DFT results

rutile tin(IV) oxide, Tc on the Sn site, charge +1, spin 1, about C2h symmetry, nucleus: Sn with 6 O at 2.05 to 2.14 Å, 3.73 Å from the atom with the most spin, mean of 4 alike / hybrid DFT (HSE06) (remark: the isotropic part lacks core polarization) / isotropic ¹¹⁹Sn hyperfine coupling constant A_iso -35.0 MHz / axial component b of the tin-119 hyperfine tensor (A∥ = A_iso + 2b) -2.78 MHz